Simulation summary

Within UppASD on a fit to orders in HSE06, FeRuO$_{4}$ (space group I4$_{1}$md) (couplings: orders-hse06, transition: Néel, kelvin: 300) is found to have a maximum magnon frequency ν$_{max}$ (T = 300 K) of 22.1 THz, a linewidth of the highest-frequency magnons at 300 K of 1.9 THz and a Néel temperature used in the spin-dynamics simulation of 605 K.

FeP$_{3}$N$_{6}$ (space group P4$_{2}$/nmc) was studied in r2SCAN+rVV10, where its volume equals 11 Å³ per atom.

Within r2SCAN+rVV10, SnS$_{2}$ (space group P4$_{2}$/nmc) is found to have a vacuum level difference across the freestanding monolayer of 0.00 eV.

LiBiCu$_{2}$Fe$_{4}$O$_{12}$ (space group Immm) was studied in r²SCAN, where its formation energy from the elements equals -1.3 eV per atom.

Within r2SCAN+rVV10, AgTaSb2S6 (space group P21/c) is found to have a formation energy from the elements of -0.5 eV per atom.

MgV$_{2}$Se$_{4}$ (space group P2/c) was studied in r2SCAN+rVV10, where its density ρ equals 5.11 g/cm3, its decomposition energy ΔE$_{d}$ (compound minus competing phases) equals 47 meV per atom and its cohesive energy (E$_{coh}$) equals 4.31 eV per atom.

Within r²SCAN, the (101) surface plane of Zr$_{2}$O$_{2}$Te (space group I4/mmm) is found to have a γ$_{surf}$ of 1.0 J m⁻².

RuSF$_{2}$ (space group P2$_{1}$) was studied in r2SCAN+rVV10, where its maximum on-site magnetic moment equals 1.07 μ_B, its saturation magnetic polarisation J$_{s}$ equals 0.00 T and its energy by which FM order is favored over the best competing order equals -17 meV per magnetic atom.

Within r²SCAN, PbSnO$_{4}$ (space group P2/c) is found to have a magnetization M of 0.0 μB/atom.

Cu$_{2}$Cd$_{2}$O$_{5}$ (space group P4$_{2}$/m) was studied in r²SCAN, where its density ρ equals 6.81 g/cm3, its decomposition energy ΔE$_{d}$ (compound minus competing phases) equals 139 meV per atom, its cohesive energy (E$_{coh}$) equals 3.50 eV per atom and its DOS(E$_{F}$) equals 0.28 per eV per atom.

Within r²SCAN, Sc2HfN (space group P63/mmc) is found to have a magnetization M of 0.0 μB/atom.

Within r²SCAN, NiAlGe2 (space group I4/mmm) is found to have a density ρ of 6.01 g/cm3, a decomposition energy ΔE$_{d}$ (compound minus competing phases) of 151 meV per atom, a cohesive energy (E$_{coh}$) of 4.19 eV per atom and a DOS(E$_{F}$) of 0.25 per eV per atom.